Computed values

Crystal  Space group  Case  Method  Remark  Surface energy γ [J m-2]
In2Ag2GeO6  C2/m, monoclinic  (010) slab, 9.5 Å film  DFT (LDA)  doubtful: it includes the strain energy of another functional's geometry  1.23